Calculated properties

- gaseous Sn(OH)(Me-amd), name: (N,N'-dimethylacetamidinato)(hydroxo)tin: G0W0@ωB97X-D3(BJ)//ωB97X-D3(BJ) (remark: not checked against measurements) binding energy of occupied level 8 counted down from the HOMO, degenerate levels counted once 13.9 eV, binding energy of occupied level 9 counted down from the HOMO, degenerate levels counted once 14.3 eV, binding energy of occupied level 10 counted down from the HOMO, degenerate levels counted once 14.6 eV, binding energy of occupied level 11 counted down from the HOMO, degenerate levels counted once 14.7 eV, binding energy of occupied level 12 counted down from the HOMO, degenerate levels counted once 15.0 eV, binding energy of occupied level 13 counted down from the HOMO, degenerate levels counted once 15.5 eV
- gaseous ZnF(NH2), name: amidofluorozinc: G0W0@ωB97X-D3(BJ)//ωB97X-D3(BJ) (remark: not checked against measurements) binding energy of occupied level 8 counted down from the HOMO, degenerate levels counted once 26.5 eV, binding energy of occupied level 9 counted down from the HOMO, degenerate levels counted once 34.7 eV